Computed values

crystal, space group, system, method, remark, valence band maximum below the vacuum level [eV], experiment
orthorhombic Mg2 O3 Sr1, Immm, "(100) surface, 10.0 Å thin film", HSE06, -, 5.37, -
hexagonal Al2 As1 In1 P2, P63mc, "(10-10) surface, 10.4 Å thin film", r2SCAN, -, 5.07, -
monoclinic As2 B1 In3 Sb2, Cm, "(010) surface, 8.4 Å thin film", HISS+SOC, -, 5.24, -
tetragonal Be4 Cd1 Te5, I-4m2, "(100) surface, 4.1 Å thin film", HSE06, -, 5.33, -
MgZnS2, I-42d, "(110) surface, 7.8 Å film", r2SCAN+D4, -, 6.52, -
monoclinic Cl2 F1 Rb1, Cm, "(010) surface, 9.2 Å thin film", r2SCAN, -, 6.53, -
orthorhombic Cd2 S3 Se2 Zn3, Imm2, "(100) surface, 7.9 Å thin film", WC, -, 5.76, -
monoclinic H1 O1 Se1 Y1, P21/m, "(100) surface, 10.3 Å thin film", HSE06, -, 5.77, -
tetragonal Mg1 Na2 Se4 Sn1, I-4, "(100) surface, 13.8 Å thin film", PBEsol, -, 5.77, -
monoclinic Ge1 Si1 Sn2, Pm, "(010) surface, hydrogen-terminated film, 14.8 Å thick", PBEsol, -, 4.39, -
AcCN2F, P21/m, "(010) surface, 8.2 Å film", HISS, -, 5.76, -
hexagonal Er1 H3 O3, P63/m, "(0001) surface, 5.2 Å thin film", PBEsol, "not the ground state; doubtful: the run may have ended in a false, metastable or unconverged electronic or spin state", 4.41, -
As2Se3, -, sheet, HISS, -, 5.87, -
tetragonal Cu1 In2 P1 Se2, I-4m2, "(100) surface, 4.1 Å thin film", HSE06, -, 5.39, -
monoclinic Hf1 K1 O3, C2/c, "(010) surface, 11.4 Å thin film", PBEsol, -, 2.42, -
TaWReS6, Cm, "sheet, 1 layer", r2SCAN+D3(BJ), -, 5.87, -
Rb3AuSn4, Pmmn, "(100) surface, 10.6 Å film", MGGAC, -, 3.14, -
Ag1 Ga1 S4 Zn2, -, "thin (100)-oriented layer, ~11 Å slab cut parallel to {110} of the tetragonal parent structure, with Se occupying the outermost S sites", PBEsol, -, 5.73, -
Ge5Si, C2/m, "(110) surface, 7.6 Å film, hydrogen-capped", r2SCAN, -, 4.97, -
orthorhombic Au1 Cs1 Te3 U1, Cmcm, "(110) surface, 4.2 Å thin film", r2SCAN, -, 4.41, -
tetragonal Ag1 Ba1 F1 S1, P4/nmm, "(100) surface, 8.4 Å thin film", HISS, -, 4.76, -
orthorhombic Te, P212121, "(010) surface, 4.2 Å thin film", HISS+SOC, -, 5.31, Te (P3121): ionisation energy = 4.9 eV (photoemission threshold)
Zn2AlNO2, Cmc21, "(100) surface, 4.7 Å film", r2SCAN+D3(BJ)-ATM, -, 5.57, -
rhombohedral Pb4 S2 Se1 Te1, R-3m, "(10-10) surface, 3.7 Å thin film", SOGGA, -, 4.38, -
tetragonal Na2 O4 P1 Tl1, I-42m, "(100) surface, 14.1 Å thin film", r2SCAN, -, 5.91, -
orthorhombic As1 Bi1 S3, Pnma, "(001) surface, 19.5 Å thin film", r2SCAN+rVV10, -, 5.60, -
LiSO3F, C2/m, "sheet, 2 layers", r2SCAN+rVV10, -, 8.45, -
rhombohedral Cd1 Se4 Sn3, R-3m, "(10-10) surface, 6.0 Å thin film", HSE06, -, 4.93, -
cubic Ca1 Na1 P1, F-43m, "(110) surface, 4.7 Å thin film", PBEsol, -, 3.63, -
gamma-MnO2, C2/m, "(001) surface, 19.6 Å thin film", HSE06, not the ground state, 8.49, -
tetragonal Pb3 Se1 Sn2 Te4, I4/mmm, "(110) surface, 6.3 Å thin film", HISS, -, 4.48, -
Sn4OF6, P212121, "(010) surface, 10.7 Å film", PBEsol, -, 5.58, -